Simulation summary

r2SCAN+rVV10 gives monoclinic MoPt3S8 in C2/m, No. 12 (cell parameters taken from MoPt3Se8) a mean nearest-neighbour (NN) spacing of 2.436 angstrom and a mean distance between the sulfur site and the 3 closest atoms of 2.445 angstrom.
PBEsol gives orthorhombic Au2AlInS4 in P222_1, No. 17 (cell parameters taken from Au2ScInS4) a mean nearest-neighbour (NN) spacing of 2.370 angstrom and a mean distance between the aluminum site and the 4 closest atoms of 2.305 angstrom.
r2SCAN gives trigonal Mo3MnSn2C2 in P3m1, No. 156 (cell parameters taken from Mo3MnGa2C2) a mean nearest-neighbour (NN) spacing of 2.218 angstrom and an avg. 1NN shell distance (Sn site) of 2.956 angstrom.
r2SCAN predicts that an isolated sheet of SnMoS4 (biaxial in-plane strain ε = +1.6%) has a mean nearest-neighbour (NN) spacing of 2.446 angstrom, a thickness excluding van der Waals radii of 3.148 angstrom, a distance from tin to the closest atom in its first coordination shell of 2.605 angstrom and a longest Sn bond length in the first coordination shell of 2.767 angstrom.
r2SCAN gives monoclinic In2Al4N3As3 in Cm, No. 8 (cell parameters taken from Ga2Al4N3As3) a mean nearest-neighbour (NN) spacing of 2.072 angstrom.
PBEsol gives tetragonal Ni4Pd3 in I4/mmm, No. 139 (cell parameters taken from Ni4Ag3) a mean nearest-neighbour (NN) spacing of 2.538 angstrom and a mean distance between the palladium site and the 12 closest atoms of 2.712 angstrom.
r2SCAN gives tetragonal PtPd2Cu9 in P4/mmm, No. 123 (-3% uniaxial deformation along [100], cell otherwise fixed) a mean nearest-neighbour (NN) spacing of 2.562 angstrom, a distance from palladium to the closest atom in its first coordination shell of 2.561 angstrom and a longest Pd bond length in the first coordination shell of 2.602 angstrom.
r2SCAN gives tetragonal LaCoIn5 in P4/mmm, No. 123 (under +2.25% shear between [100] and [001]) a mean nearest-neighbour (NN) spacing of 2.867 angstrom, a distance from cobalt to the closest atom in its first coordination shell of 2.689 angstrom and a longest Co bond length in the first coordination shell of 2.756 angstrom.
PBEsol gives rhombohedral Ta2Fe3Ni in R-3m, No. 166 (120° spin structure) a mean nearest-neighbour (NN) spacing of 2.489 angstrom.
r2SCAN gives PbTiSe3 in Amm2 (on the lattice of PbHfSe3) a mean nearest-neighbour (NN) spacing of 2.514 angstrom and a mean distance between the titanium site and the 6 closest atoms of 2.659 angstrom.
HSE06 predicts that orthorhombic Cd2Pb2SeTe3 in Fmm2, No. 42 (cell parameters taken from Cd2Hg2SeTe3) has a mean nearest-neighbour (NN) spacing of 2.720 angstrom and a mean distance between the lead site and the 4 closest atoms of 2.959 angstrom.
r2SCAN gives tetragonal ScAg5As in P4/mmm, No. 123 (cell parameters taken from ScPd5As) a mean nearest-neighbour (NN) spacing of 2.609 angstrom and an avg. 1NN shell distance (Ag site) of 2.790 angstrom.
PBEsol gives WFe2AuN in P4/mmm (on the lattice of CrFe2AuN) a mean nearest-neighbour (NN) spacing of 2.073 angstrom and a mean distance between the tungsten site and the 2 closest atoms of 1.902 angstrom.
PBEsol gives Mn3Fe6Ni4Pd2 in P-1 (on the lattice of Mn3Fe6Co2Ni4) (remark: doubtful) a mean nearest-neighbour (NN) spacing of 2.389 angstrom and a mean distance between the palladium site and the 12 closest atoms of 2.479 angstrom.
HSE06 predicts that CaSbO3 in C2/m (on the lattice of SrSbO3) has a mean nearest-neighbour (NN) spacing of 2.131 angstrom and a mean distance between the calcium site and the 5 closest atoms of 2.463 angstrom.
r2SCAN+D3(BJ) predicts that hexagonal MgIn2S4 in P6_3mc, No. 186 (+1% uniaxial deformation along [1-100], cell otherwise fixed) has a mean nearest-neighbour (NN) spacing of 2.479 angstrom, a distance from magnesium to the closest atom in its first coordination shell of 2.373 angstrom and a longest Mg bond length in the first coordination shell of 2.616 angstrom.